Computed values

Calculations on CoNi2Sn4 (space group C2/m, No. 12) with r2SCAN yield a shortest nearest-neighbor distance of 2.508 Å.

Calculations on Au incorporated on the Pt sublattice (next to 2 Ag and 10 Pt) in Pt13Ag3 (space group P-6m2, No. 187) (substitution level 1/26) with PBEsol yield a DOS within ~0.4 eV of EF of 1.069 states/eV per atom.

With r2SCAN, we obtain for Ga incorporated on the In sublattice in Sc10In3Te3 (space group P-62m, No. 189) (substitution level 1/6) an energy of substitution of -0.39 eV.

Calculations on the (100) surface plane of Rb2PBr5 (space group I4mm, No. 107) (19.3 Å thick) with HSE06 yield a conduction band minimum below the vacuum level of 3.16 eV.

With r2SCAN, we obtain for Al6SbPAs4 (space group Cm) a ΔHf of -0.57 eV/atom.

Calculations on the (110) surface plane of Sc3PdNi2 (space group P4/mmm, No. 123) (6.7 Å thick) with WC yield an electron work function of 3.10 eV.

Calculations on a (001) surface slab of VFe2Pt2 (thickness ≈ 8 Å, indexed as {110} in the underlying tetragonal cell, Ir substituted for the outermost Pt) with PBEsol+DMFT yield a largest screened d-shell local moment in the paramagnetic phase of 2.299 μ_B and a largest instantaneous d-shell moment m_inst of 2.628 μ_B.

Calculations on La3Fe2N3P2 (space group I4/mmm, No. 139) with PBEsol yield a wavenumber of the lowest-lying optical phonon at the Brillouin zone centre (negative if imaginary) of 89.77 cm^-1.

With r²SCAN+SOC, we obtain for the (001) surface plane of WP4 (space group C2/c, No. 15) (8.1 Å thick) a surface energy of 1.08 J/m^2.

With r2SCAN, we obtain for Ti2V2GaS8 (space group Imm2, No. 44) a ΔHf of -1.36 eV/atom.

Calculations on CsGeTaS5 (space group P-1) with HSE06 yield a computed band gap of 1.87 eV. As measured, CsGeTaS5 (triclinic) has a band gap of 1.99 eV.

Calculations on the (110) surface plane of Ti4WRu3 (space group P4/mmm, No. 123) (10.8 Å thick) with HSE06 yield a computed band gap of 0.00 eV.

Calculations on Cd3HgSeS3 (space group Amm2, No. 38) with vdW-DF3-opt1 (remark: doubtful: the gap is so narrow that the bands may be inverted) yield a hole effective mass mh* harmonically averaged over directions of 0.087 m_e.

With optB86b-vdW, we obtain for the (001) surface plane of V2WSi6 (space group C222, No. 21) (19.1 Å thick) an electron work function of 4.32 eV.

With r²SCAN+SOC, we obtain for TiTaWAl (space group P4mm, No. 99) a cell volume per atom of 16.4 Å^3/atom.

Calculations on the (010) surface plane of Ga3NAsSb (space group Cm, No. 8) (5.7 Å thick) with PBEsol yield an ionization potential (IP) of 5.04 eV.

With optB88-vdW, we obtain for a neutral In interstitial in BaZnIn (space group C2/m) (24-atom cell, from the pure elements) (remark: doubtful: it includes the strain energy of another functional's geometry) a formation energy E_f of 0.44 eV.

Calculations on Al substituting for Sn (3-fold site) in Sn2Ge2STe3 (space group R3m) (1 in 8) with PET-OMat-S (machine-learned potential) yield an energy of substitution of -0.23 eV.

With DD-RSH-CAM, we obtain for Sn incorporated on the Nb sublattice in SrAlNbO5 (space group C2/c, No. 15) (substitution level 1/4) (remark: doubtful: the run may have ended in a false, metastable or unconverged electronic or spin state) a computed maximum gap around the Fermi energy of 4.751 eV, a computed E_LUMO − E_HOMO of 0.000 eV and a largest single-site spin moment (m_max) of 0.249 μ_B.

Calculations on the (110) surface plane of MnRhNiGa (space group F-43m, No. 216) (4.2 Å thick) with r²SCAN+rVV10 yield a DOS within ~0.2 eV of EF of 0.513 states/eV per atom, a spin polarization near EF of -12.64 % and a largest single-site spin moment (m_max) of 4.163 μ_B.

With optB86b-vdW, we obtain for the (100) surface plane of Pt5Sn (space group Cmmm, No. 65) (10.0 Å thick) an electron work function of 5.39 eV.

Calculations on Ge substituting for As (site 2 of 2) in In3N2As (space group P3m1) (1 in 6) with PBEsol (remark: doubtful) yield an energy of substitution of 0.49 eV.

Calculations on In incorporated on the Mg sublattice (13-fold site) in Mg6YAg4 (space group P-6m2, No. 187) (substitution level 1/18) with HSE06 yield an energy of substitution of -0.08 eV.

With vdW-DF-cx, we obtain for CsK2HSe2O8 (space group Cm) (remark: doubtful) a hole effective mass mh* harmonically averaged over directions of 3.351 m_e.